Computed values

According to PBEsol, the band of the bend of GeH bonded to two Ge and two Si (2 modes per cell) at the reacting site after the step GeH3* → GeH* + H2(g) (at two bonded surface atoms (Ge-GeH3 and Ge-H)) on otherwise hydrogen-covered silicon (110) face (slab model with a cell area of 1.3 nm²) (remark: not checked against measurements; the product may have lower forms) has an IR intensity per cell with the field normal to the surface of 2.2 km/mol.
At the PBEsol level, the band of the Si-O stretch of OH bonded to Si (mixed with the bend of OH bonded to Si; motion of the slab's own bonds; the higher in wavenumber of 2 such; one mode per cell) at the reacting site after the step O-H* + O-HfCl3* → (O)2HfCl2* + HCl (earlier: HfCl4 binds at O-H and loses Cl as HCl) on OH-terminated amorphous SiO2 (4.1 OH nm⁻²) (slab model with a cell area of 1.5 nm²) (remark: not checked against measurements; one small patch, and a learned potential made the glass; the product may have lower forms; rough, from few k-points) shows an IR band intensity per simulation cell (sum over both field directions parallel to the surface) of 420 km/mol.